First-principles data

compound & case & method & remark & result \\
\hline
free-standing (100) slab of tetragonal (P42/nmc) ZrO2 with 8 cation layers & planes indexed using lattice constants 3.6, 3.6, 5.2 Å, after adsorption of 3 NH3 on each face of the 37 Å² cell & r2SCAN+rVV10 & not checked against measurements & d_1,2 (cation layers numbered from the surface, mean of both surfaces) 1.526 angstrom; d_2,3 (cation layers numbered from the surface, mean of both surfaces) 1.994 angstrom; d_3,4 (cation layers numbered from the surface, mean of both surfaces) 1.685 angstrom; d_4,5 (cation layers numbered from the surface, mean of both surfaces) 1.901 angstrom \\
a free-standing (100) film of 4 cation layers cut from polar orthorhombic (Pca21) Hf0.5Zr0.5O2 & polar axis c, Hf and Zr in alternate planes, bare & r2SCAN+rVV10 & not checked against measurements; it may have no barrier to the lower form; only metastable & d_1,2 (cation layers numbered from the P+ surface) 2.660 angstrom; d_2,3 (cation layers numbered from the P+ surface) 2.671 angstrom; d_3,4 (cation layers numbered from the P+ surface) 2.676 angstrom \\
a free-standing (112) film of 8 cation layers cut from tetragonal (P42/nmc) HfO2 & indexed on a 3.6 × 3.6 × 5.2 Å cell, at -3% biaxial strain, bare & r2SCAN+rVV10 & not checked against measurements; it may have no barrier to the lower form; only metastable & d_1,2 (cation layers numbered from the surface, mean of both surfaces) 1.622 angstrom; d_2,3 (cation layers numbered from the surface, mean of both surfaces) 1.949 angstrom; d_3,4 (cation layers numbered from the surface, mean of both surfaces) 1.939 angstrom; d_4,5 (cation layers numbered from the surface, mean of both surfaces) 1.835 angstrom \\